{"formula": "amorphous Al2O3 on the (001) surface of bixbyite In2O3", "case": "mean line of the regular In atoms inside the bixbyite In2O3 in a stack", "xc": "PBEsol ΔSCF on HSE06 geometries", "remark": "one small model of the interface", "difference of the In 3d binding energy from that of gaseous InCl3 (the solid's counted from the valence band maximum of bixbyite In2O3, and the gas's from the vacuum level) [eV]": -10.78}
{"formula": "amorphous HfO2 on amorphous InGa3Zn2O8", "case": "mean line of the regular In atoms inside the amorphous InGa3Zn2O8 in a stack", "xc": "r2SCAN ΔSCF on HSE06 geometries", "remark": "one small model of the interface", "In 3d XPS chemical shift relative to the free InCl3 molecule (solid referred to the valence band edge of amorphous InGa3Zn2O8, molecule to the vacuum level) [eV]": -10.41}